First-principles data

crystal	system	method	remark	result
Te substituting for Cu at the Σ5 (210)[001] symmetric tilt grain boundary in fcc Cu	one Te atom per 0.14 nm² of boundary, pulled along its normal at 0 K with the lateral lattice held, 30-site bicrystal 3.6 Å across at its narrowest with boundaries 12 Å apart	PBEsol	not checked against measurements; usually a few % past an instability	ideal tensile strength (ITS, max. normal stress) 12.0 GPa
amorphous ternary oxide containing gallium and zinc in a mole ratio of 2 to 1	Zn atom (neighbours O at 1.82 and 1.92 Å; H at 1.58 Å; nearest metal Zn at 2.78 Å; 1.58 Å from the defect) at interstitial H (charge -1; as H on metal; nearest metals Zn at 1.6 Å, Zn at 1.7 Å, Zn at 2.4 Å, Zn at 2.8 Å and Ga at 3.5 Å)	LAK ΔSCF on r2SCAN geometries	not checked against measurements; a learned potential made the glass; usually not the lowest form at this charge; includes a lasting rearrangement of the glass; without the cell's charged background, about 0.2 eV higher per unit of positive charge	core-electron binding energy shift ΔCEBE of Zn 2p from the Zn mean in the defect-free film 0.17 eV